formula & space group & case & method & result \\
\hline
Cu$_{3}$BeTe$_{4}$ & I-42m & spin-orbit: if heavy & the Boltzmann equation for a metal (r2SCAN, scaled by Ziman's formula, with PBEsol's spin-orbit correction) & phonon-limited resistivity at 77 K from the Ziman formula (r2SCAN, including any spin-orbit correction) 7.38 μΩ·cm \\
Ti$_{3}$Ag$_{7}$C$_{2}$ & P-3m1 & - & DFT-r2SCAN & total magnetic moment per atom 0.00 μB/atom \\